Calculated properties

HSE06+D3 run on alpha-SnO in P4/nmm finished: formation energy = -1.29 eV/atom; vs experiment: formation enthalpy = -286 kJ/mol (tetragonal)